DFT results

With TASK, we obtain for V_O + H near the interface of o-Hf0.5Zr0.5O2(100) on amorphous SiO2 (1.8 Å into the orthorhombic Hf0.5Zr0.5O2 from interface 1) (remark: one site in one model; shallow levels aren't counted; the passivant doesn't stay bonded at the defect; a nearby site is lower; a lower state of another sort isn't counted; includes a wider rearrangement of the stack; its depth differs with its charge) a stable charge with the Fermi level at the VBM of orthorhombic Hf0.5Zr0.5O2 of 3 e and a stable charge with the Fermi level at the CBM of orthorhombic Hf0.5Zr0.5O2 of -1 e.
With r²SCAN, we obtain for V_O + H near the interface of o-Hf0.5Zr0.5O2(100) on amorphous Al2O3 (0.7 Å into the amorphous Al2O3 from interface 1) (remark: one site in one model; shallow levels aren't counted; the passivant doesn't stay bonded at the defect; its depth differs with its charge) a stable charge with the Fermi level at the VBM of orthorhombic Hf0.5Zr0.5O2 of 3 e and a stable charge with the Fermi level at the CBM of orthorhombic Hf0.5Zr0.5O2 of 1 e.